## Cs2TeCl6 (110) [Fm-3m] on a Sc2Se3 (001) [Fddd] substrate
r²SCAN+rVV10 results
work of separation: 0.34 J/m2
shortest interfacial contact distance: 2.71 Å
potential step due to the interface dipole: -1.02 eV

## AlInAs2 (112) [P-4m2] [zincblende (110)] on a CuInSe2 (110) [I-42d] substrate, coincidence cell 2
r²SCAN+rVV10 results
work of separation: 1.34 J/m2
shortest interfacial contact distance: 2.35 Å
interface dipole barrier: -0.12 eV

## YF3 (010) [Pnma] on an IrO2 (100) [P4_2/mnm] substrate
r²SCAN+rVV10 results
remark: this method missed its lab check
out-of-plane static dielectric constant of the film: 8.95

## ZnO2H2 (010) [P2_12_12_1]/RuGa2 (010) [Fddd] stack
r²SCAN+rVV10 with HSE06 band edges results
valence band offset (ZnO2H2 relative to RuGa2): -3.80 eV
conduction band offset (ZnO2H2 relative to RuGa2): 0.53 eV